First-principles data

r2SCAN gives an O atom (bonded to 1 In, 1 Ga and 2 Zn; 3.43 Å from the defect) at interstitial H (charge +1; as a hydroxyl; nearest metals Ga at 2.4 Å, Zn at 2.4 Å, Zn at 2.6 Å, Zn at 2.9 Å and Zn at 3.2 Å) in amorphous InGaZnO4 (cooled at 270 K/ps) (remark: not checked against measurements; a learned potential made the glass; without the cell's charged background, about 0.2 eV higher per unit of positive charge; with the core hole its sign may differ) a ΔEB(O 1s, initial state) with respect to the pristine-film O average of 0.21 eV and an O 1s binding energy shift in the initial-state approximation, relative to the same atom without the defect of 0.05 eV.